compound  case  functional  remark  result
N2H4* on O-precovered Mo(110), 8.0 O nm⁻²  supercell area of 1.12 nm²  rev-vdW-DF2  -  shortest N-Mo distance (adsorbate N, surface Mo) 2.31 angstrom; N–H bond length in the adsorbate 1.03 angstrom; N–N bond length in the adsorbate 1.47 angstrom
pyridine adsorbed on bare β-Mo2N(001)  molecular adsorbate, areal density 0.69 nm⁻²  rev-vdW-DF2  the surface is metastable, as it has a lower form  shortest adsorbate–surface N–Mo distance 2.11 angstrom